Simulation summary

| Compound | Space group | Case | Method | Remark | Result | lab value |
|---|---|---|---|---|---|---|
| OsSi | Pm-3m, no. 221 | - | TPSS | - | density of states within about 0.4 eV of the Fermi energy 0.151 states/eV per atom | - |
| Sc5Te8 | C2/m | Se substituting for Te (site 2 of 3), 1 in 16 | WC | - | density of states within about 0.4 eV of the Fermi energy 0.299 states/eV per atom | - |
| rock-salt USb | - | - | DFT (LDA) | - | density of states within about 0.4 eV of the Fermi energy 3.565 states/eV per atom; spin polarization near the Fermi level 81.36 %; largest on-site spin moment 2.181 μB | ordered moment 2.82 μB (rock-salt, for U, neutron scattering) |
| Zr2FePt9 | P4/mmm | neutral Pt vacancy (site 3 of 4), 24-atom cell | DFT (r2SCAN) | not the ground state | density of states within about 0.4 eV of the Fermi energy 0.485 states/eV per atom; spin polarization near the Fermi level -24.22 %; total spin moment per cell 10.27 μB; largest on-site spin moment 3.689 μB | - |